According to PBEsol, Mn_Fe in FeCo₂B (Pnma) (25% Mn doping) has a density of electronic states g(E) within roughly 0.4 eV on either side of the Fermi level of 0.943 states/eV per atom, a spin polarisation near the Fermi level of -42.23 %, a total magnetization of the cell of 18.17 μ_B and a largest local magnetic moment (spin contribution) of 2.624 μ_B.

At the AM05 level, neutral Pd_W in WPtPd (Imm2) (biaxially strained by -1.2% in the (001) plane (ordered-cell indices), supercell of 27 atoms) shows a density of electronic states g(E) within roughly 0.4 eV on either side of the Fermi level of 0.618 states/eV per atom.

According to PBE, Sb_Ge (site 1 of 2) in Si₃CGe₂ (P3m1) (site fraction 1/8) has a density of electronic states g(E) within roughly 0.4 eV on either side of the Fermi level of 0.173 states/eV per atom.

According to r2SCAN, TiNbCo4 (F-43m) has a density of electronic states g(E) within roughly 0.4 eV on either side of the Fermi level of 1.187 states/eV per atom, a spin polarisation near the Fermi level of 5.51 % and a largest local magnetic moment (spin contribution) of 1.423 μ_B.

According to vdW-DF-cx, Se_N in TaZrCN (P4/mmm) (site fraction 1/8) has a density of electronic states g(E) within roughly 0.4 eV on either side of the Fermi level of 0.321 states/eV per atom.

According to revTPSS, neutral In_Li in InLiO (P4/mmm) (supercell of 24 atoms) has a density of electronic states g(E) within roughly 0.4 eV on either side of the Fermi level of 0.149 states/eV per atom.

According to PBEsol, Al (I4/mmm) has a density of electronic states g(E) within roughly 0.4 eV on either side of the Fermi level of 0.396 states/eV per atom, an arithmetic mean of the Voigt and Reuss shear moduli of 31.82 GPa, a Hill Young's modulus EH of 84.53 GPa, a stiffness matrix element C11 of 133.9 GPa, a stiffness matrix element C12 of 55.51 GPa and a stiffness matrix element C13 of 62.31 GPa. Experiment gives Al (Fm-3m) a Young's modulus of 70 GPa (thin rod). Experiment gives Al (fcc, Fm-3m) a shear modulus of 26 GPa.

According to PBEsol, Ag_Cu in Li₂CuO₂ (C2/m) (site fraction 1/5) (remark: doubtful) has a density of electronic states g(E) within roughly 0.4 eV on either side of the Fermi level of 0.430 states/eV per atom.

According to PBEsol, ordered Hf₂.₅Ti₀.₅MoN₂ (C2) has a density of electronic states g(E) within roughly 0.4 eV on either side of the Fermi level of 0.567 states/eV per atom and an alloy formation enthalpy from the Imm2 parent compounds Ti₃MoN₂ and Hf₃MoN₂ of 16.96 meV per atom.

At the optB88-vdW level, neutral V_Nb in HfNbS₄ (P-3m1) (supercell of 24 atoms) shows a density of electronic states g(E) within roughly 0.4 eV on either side of the Fermi level of 0.244 states/eV per atom.

According to r2SCAN+D3(BJ), Zr2CSn MAX phase (P63/mmc) has a density of electronic states g(E) within roughly 0.4 eV on either side of the Fermi level of 0.357 states/eV per atom.

According to PBEsol, HfTaNbC₃ (P3m1) has a density of electronic states g(E) within roughly 0.4 eV on either side of the Fermi level of 0.285 states/eV per atom.

According to r2SCAN, KHg₂ (Imma) has a density of electronic states g(E) within roughly 0.4 eV on either side of the Fermi level of 0.451 states/eV per atom.

According to GFN1-xTB (tight binding), WNb₃S₇Se (P3m1) has a density of electronic states g(E) within roughly 0.4 eV on either side of the Fermi level of 0.763 states/eV per atom.

According to r2SCAN, EuAu₅ (P6/mmm) (remark: doubtful) has a density of electronic states g(E) within roughly 0.4 eV on either side of the Fermi level of 0.850 states/eV per atom and a spin polarisation near the Fermi level of 58.67 %.

According to rev-vdW-DF2, As_Ge (site 1 of 3) in BaGe₅ (Imma) (10% As doping) has a density of electronic states g(E) within roughly 0.4 eV on either side of the Fermi level of 0.333 states/eV per atom.

At the r2SCAN level, Ge_Si (4-fold site) in LaPt₂Si₂ (P4/nmm) (25% Ge doping) shows a density of electronic states g(E) within roughly 0.4 eV on either side of the Fermi level of 0.465 states/eV per atom.

At the PBE level, ordered Mg₂.₅Zn₂.₅Au (Pm) shows a density of electronic states g(E) within roughly 0.4 eV on either side of the Fermi level of 0.326 states/eV per atom.

According to PBE, B substituting for C (site 2 of 4) in NbSi2C3 (R3) (1 in 12) has a density of electronic states g(E) within roughly 0.4 eV on either side of the Fermi level of 0.260 states/eV per atom.

According to PBE, a neutral Ti-on-Ta antisite in TiTaRe2 (Fm-3m) (32-atom cell) has a density of electronic states g(E) within roughly 0.4 eV on either side of the Fermi level of 0.577 states/eV per atom.

According to PBEsol, Sn_Bi in InBi (P4/nmm) (25% Sn doping) has a density of electronic states g(E) within roughly 0.4 eV on either side of the Fermi level of 0.446 states/eV per atom.

According to PBE, neutral V_W in WGeSi (I4mm) (supercell of 27 atoms) has a density of electronic states g(E) within roughly 0.4 eV on either side of the Fermi level of 0.210 states/eV per atom.

According to optB88-vdW, AuCu3-type YIn₃ (Pm-3m) has a density of electronic states g(E) within roughly 0.4 eV on either side of the Fermi level of 0.438 states/eV per atom.

At the r2SCAN level, a neutral Si vacancy (site 1 of 6) in ZrTi3Si8 (Cm) (24-atom cell) shows a density of electronic states g(E) within roughly 0.4 eV on either side of the Fermi level of 0.313 states/eV per atom.